Calculated properties

We ran r2SCAN on InAu4Zr5 (P4/mmm) and found that its interband imaginary permittivity ε″ at 3 eV is 9.3 and its interband imaginary permittivity ε″ at 5 eV is 9.6.
We ran r2SCAN on Pd6Mg5P (Cmmm) and found that its σ_abs/V for a small spherical nanoparticle in water at λ = 400–700 nm is 28 μm²/μm³ and its σ_abs/V for a small spherical nanoparticle in water at λ = 700–1350 nm is 5.2 μm²/μm³.